DFT results

indium gallium zinc oxide (ZnInGaO4) (R3m, rhombohedral), P substitutional on Ga; HSE; nearest-neighbour P–O distance, charge state +2 1.61 Å; distance of the P atom from the lattice site, charge +2 0.03 Å